Calculated properties

compound	case	functional	remark	result
splitting of surface-bound MoF$_{5}$ into adsorbed MoF$_{4}$ and one fluorine adatom on the silicon-terminated (110) face of Mo$_{3}$Si precovered with 17.7 molybdenum atoms per square nanometer	surface cell area 1.35 nm²	harmonic transition-state theory on rev-vdW-DF2	this method missed its lab check on clean surfaces' barriers; may be too fast, as any rise to the separated fragments isn't counted; further bonds break past the saddle	log10 of the reaction probability per gas-surface collision at 300 °C 0.0
HCHO* dissociation into HCO* + H* on the Mo(110) surface at an acac coverage of 2.3 nm⁻²	1.75 nm² cell, acac: acetylacetonate	harmonic transition-state theory on rev-vdW-DF2	this method missed its lab check on clean surfaces' barriers; the layer has a lower arrangement that the search missed; any barrier to entering the layer is left out	log10 γ (reaction probability per gas-phase collision with the surface, no blocking by the layer, 300 °C) 0.0
CH$_{3}$OH* → CH$_{3}$O* + H*, Ru(10$\bar{1}$5), 2.4 Me-amd nm⁻² precoverage	1.69 nm² cell, Me-amd: N,N'-dimethylacetamidinate	harmonic transition-state theory on rev-vdW-DF2	this method missed its lab check on clean surfaces' barriers; any barrier to entering the layer is left out	log10 γ (reaction probability per gas-phase collision with the surface, no blocking by the layer, 300 °C) -1.7
splitting of surface-bound Ni(CH$_{2}$CHCH$_{2}$)$_{2}$ into adsorbed Ni(CH$_{2}$CHCH$_{2}$)(CH$_{2}$CHCH) and one hydrogen adatom on the silicon-terminated (111) face of NiSi$_{2}$ precovered with 5.2 iodine atoms per square nanometer	surface cell area 1.15 nm²	harmonic transition-state theory on RPBE//rev-vdW-DF2	may be too fast, as any rise to the separated fragments isn't counted	log10 γ (reaction probability per gas-phase collision with the surface, no blocking by the layer, 300 °C) -19.3